Computed values

Within r2SCAN meta-GGA, a Zn atom (bonded to 3 O; to 4 O without the defect; 2.61 Å from the defect) at an O vacancy (charge 0; the missing O was bonded to 1 Ga and 3 Zn; nearest metals Ga at 1.6 Å, Zn at 1.7 Å, Zn at 2.5 Å, Zn at 2.6 Å and Zn at 3.7 Å) in InGaZnO$_{4}$ in a low-density amorphous state at 5.24 g/cm³ (remark: such values missed their lab check; a learned potential made the glass) is found to have a ⁶⁷Zn C_Q of -47.0 MHz and an asymmetry η$_{Q}$ of the quadrupole coupling tensor of 0.71.
bond scission in CH$_{3}$N* yielding CH$_{2}$N* + H* on Si-terminated TiSi(210) (axes chosen so that b < c < a) was studied in optB88-vdW//rev-vdW-DF2 (remark: the same calculation in rev-vdW-DF2 missed its lab check), where its reaction barrier measured from the adsorbed reactant equals 0.83 eV.
aqueous [WO2(O2)(OH)]⁻ (roughly trigonal bipyramidal, singlet, ligand bound by 2 O; ligand, in any protonation state: peroxide) was studied in ωB97M-V/SMD//B3LYP-D4 with no outer waters, where its lowest Wiberg bond order from W to the ligand's O equals 0.57, its highest Wiberg bond order from W to the ligand's O equals 0.72, its Wiberg bond index between tungsten and the oxo oxygen equals 1.55 and its WBO(W–OH) equals 0.78.
polar orthorhombic HfO$_{2}$ with Zr substituting for 75% of the cations (zero stress, single Zr$_{24}$Hf$_{8}$O$_{64}$ SQS, lowest-energy unconstrained switching path found, 32 f.u. reversed) was studied in DFT (PBEsol) (remark: not checked against measurements; its saddle is one of uniform reversal), where its switching barrier E$_{b}$ equals 49.7 meV per formula unit.
The etch step (*N)2(*NH)SiBr + HF(g) + H2O(g) → (*N)2SiBrF···*NH2 + H2O(g) (HF adding across the Si-N back bond (to *NH), with H2O as the proton's relay) on β-Si$_{3}$N$_{4}$(0001) surface with 6.0 NH$_{2}$ groups and 6.0 NH groups per nm² (1.50 nm² supercell) was studied in rev-vdW-DF2//r2SCAN+rVV10 (remark: not checked against measurements; other bonds change too; the product isn't quite the equation's), where its E(separated products) − E(separated reactants) equals -1.14 eV, its ΔE (separated reactants → adsorbed products) equals -1.67 eV and its desorption energy of the gas-phase product equals 0.53 eV.
Within DD-RSH-CAM, the P$_{O}$ defect in bixbyite In$_{2}$O$_{3}$ (Ia-3) (remark: an unsure finite-size correction; the host's gap may be too wide; this method missed its lab check) is found to have a charge-state transition level (5+/3+) referenced to the VBM of 3.02 eV and a charge-state transition level (5+/3+) under the CBM of 0.66 eV.
Si-O bond breaking by acid hydrolysis (H$_{3}$O⁺, aqueous) in the Si(OSiH$_{3}$)(OH)$_{2}$-OSiH$_{3}$ cluster model of SiO$_{2}$ (with 3 extra explicit water molecules and 1 M etchant, via an associative route) was studied in ωB97M-V/SMD//B3LYP-D4 (remark: this method missed its lab check; probably too high, as the hydronium must stay beside the bond), where its product-complex free energy at 25 °C, referenced to the free reactants equals 53.7 kJ mol⁻¹.
the P–V pair (neutral atoms, isolated) (lowest electronic state found, relative to the separated-atom limit) was studied in scalar-relativistic ωB97M-V (remark: not checked against measurements), where its pair potential V(r) at r = 1.6 Å equals 1.684 eV, its pair potential V(r) at r = 1.8 Å equals -1.412 eV and its pair potential V(r) at r = 2 Å equals -2.364 eV.
Within r2SCAN+rVV10, a free-standing (001) slab of antipolar orthorhombic (Pbca) ZrO$_{2}$ with 6 cation layers (Miller indices referred to a 10.1 × 5.3 × 5.1 Å cell, under -1.5% biaxial strain, clean surfaces) (remark: not checked against measurements) is found to have a d_1,2 (cation layers numbered from the surface, mean of both surfaces) of 2.539 Å, a d_2,3 (cation layers numbered from the surface, mean of both surfaces) of 2.573 Å and a d_3,4 (cation layers numbered from the surface, mean of both surfaces) of 2.568 Å.
Within LAK, TlTe (I4/mcm) (r2SCAN lattice parameters and atomic positions) (remark: without dispersion, so weakly bound layers or chains may lie too far apart) is found to have a ρ₀λ product along a (constant mean free path approximation) of 143 ×10⁻¹⁶ Ω m², a c-axis ρ₀λ figure of merit in the constant-mean-free-path approximation of 25.6 ×10⁻¹⁶ Ω m² and a resistivity scaling figure of merit ρλ (constant-λ approximation, from orientation-averaged σ) of 56.5 ×10⁻¹⁶ Ω m².
single Ti atom on Se-deficient freestanding monolayer 1H-WSe$_{2}$, one Se atom removed from the top surface was studied in r2SCAN+rVV10 (remark: this method missed its lab check), where its adsorption energy at the most stable site, relative to the isolated atom (positive = bound) equals 4.94 eV, its E$_{TS}$ (through-sheet penetration, free atom = 0) equals -1.23 eV, its relative energy of the deepest site (zero: Ti atom in its bulk) equals -0.06 eV, its energy relative to bulk Ti at the transition state for passing through equals 3.65 eV, its energy of the lowest-energy site referenced to the adatom on the pristine sheet equals -3.39 eV and its E$_{TS}$ for penetration vs. adatom on the pristine sheet equals 0.32 eV.
gaseous CoOF (name: fluorooxocobalt) was studied in r2SCAN-D4//ωB97X-D3(BJ) (remark: not checked against measurements), where its EA_vert equals 2.45 eV, its EA_ad equals 2.47 eV and its vertical electron detachment energy of the anion equals 2.56 eV.